Computed values

crystal  space group  case  functional  result
Mo3Al  Pm-3n  Cr migration by the vacancy mechanism, on Mo's site, paired with a vacancy of Mo  r²SCAN  Bader charge of Cr (in the lowest state) 0.17 e; magnetic moment of Cr (in the lowest state) 1.68 μB; relaxation volume (in the lowest state) -6.8 Å³; shortest Cr-Mo distance (in the lowest state) 2.44 Å; shortest Cr-Al distance (in the lowest state) 2.69 Å
lone Cr atom on unsupported monolayer 1H-MoS2 with one S vacancy on the upper face, under 6% in-plane biaxial tension  -  landing site for approach from below  r2SCAN+rVV10  Bader charge of Cr 1.02 e; Hirshfeld moment of Cr 3.84 μB; net spin moment 2 μB; shortest Cr-S distance 2.26 Å; shortest Cr-Mo distance 3.02 Å
one Cr atom on free-standing pristine monolayer 1H-WSe2, at 4% biaxial tension  -  where it lands  r2SCAN+rVV10  Bader charge of Cr 0.84 e; shortest Cr-Se distance 2.51 Å; shortest Cr-W distance 2.97 Å
hexagonal tantalum mononitride (TaN)  P-62m  migration of the chromium interstitial  r²SCAN  Bader charge of Cr (in the lowest state) 0.55 e; magnetic moment of Cr (in the lowest state) 0 μB; relaxation volume (in the lowest state) 12.2 Å³; shortest Cr-N distance (in the lowest state) 2.17 Å; shortest Cr-Ta distance (in the lowest state) 2.23 Å
hexagonal molybdenum monocarbide (MoC)  P-6m2  vacancy-mediated chromium diffusion, substitutional on the Mo site, paired with V_Mo  r²SCAN  Bader charge of Cr (in the lowest state) 1.19 e; magnetic moment of Cr (in the lowest state) 0 μB; relaxation volume (in the lowest state) -5.9 Å³; shortest Cr-C distance (in the lowest state) 2.04 Å
hexagonal niobium disilicide (NbSi2)  P6_222  vacancy-mediated chromium diffusion, substitutional on the Nb site, paired with V_Nb  r²SCAN  Bader charge of Cr (at the transition state) 0.33 e; magnetic moment of Cr (at the transition state) 1.31 μB; relaxation volume (at the transition state) -0.9 Å³; shortest Cr-Si distance (at the transition state) 2.22 Å; shortest Cr-Nb distance (at the transition state) 2.81 Å
Ru2Al3  I4/mmm  Cr on Al's site, the lowest of the inequivalent sites  r²SCAN  Bader charge of Cr 0.89 e; magnetic moment of Cr 2.48 μB; relaxation volume 0.3 Å³; shortest Cr-Ru distance 2.65 Å; shortest Cr-Al distance 2.76 Å
trigonal tantalum heminitride (Ta2N)  P-31m  migration of the chromium interstitial  r²SCAN  Bader charge of Cr (in the lowest state) -0.74 e; magnetic moment of Cr (in the lowest state) 0 μB; relaxation volume (in the lowest state) 16.0 Å³; shortest Cr-N distance (in the lowest state) 2.12 Å; shortest Cr-Ta distance (in the lowest state) 2.35 Å
RhAl  Pm-3m  Cr migration by the vacancy mechanism, on Rh's site, paired with a vacancy of Rh  r²SCAN  Bader charge of Cr (at the transition state) 0.05 e; magnetic moment of Cr (at the transition state) 2.89 μB; relaxation volume (at the transition state) 4.1 Å³; shortest Cr-Al distance (at the transition state) 2.51 Å; shortest Cr-Rh distance (at the transition state) 2.89 Å
cubic tantalum metal (Ta)  Im-3m  migration of the chromium interstitial  r²SCAN  Bader charge of Cr (at the transition state) -0.70 e; magnetic moment of Cr (at the transition state) 0 μB; relaxation volume (at the transition state) 18.1 Å³; shortest Cr-Ta distance (at the transition state) 2.17 Å